B2C2Dy(112) surface (P4/mbm) by PBEsol → workfunction 2.7 eV
Co4CuNi7(01-14) surface (P-3m1) by r2SCAN → workfunction 5.0 eV
antiperovskite CTlY3(110) surface (Pm-3m) by r2SCAN → workfunction 2.3 eV
Y6C2N (C2/m), (20-1) surface by r2SCAN+rVV10 → workfunction 3.9 eV
ScO (Pmmn), (021) surface by r2SCAN → workfunction 3.8 eV
Hf3Ni2Si3(131) surface (Cmcm), without spin polarization by r2SCAN → workfunction 4.4 eV
As2CrTi(01-12) surface (P-3m1) by r2SCAN → workfunction 4.5 eV
AsPtSr(10-13) surface (P63/mmc) by r2SCAN+rVV10 → workfunction 3.3 eV
Au2Ga2Sr(103) surface (P4/nmm) by r2SCAN → workfunction 3.7 eV
Gd4NaS5(001) surface (I4/m) by r2SCAN → workfunction 2.2 eV
CuGe4Zr2(041) surface (Cmcm) by r2SCAN+rVV10 → workfunction 4.8 eV
Pd5Rh4(110) surface (I4/mmm) by r2SCAN → workfunction 5.1 eV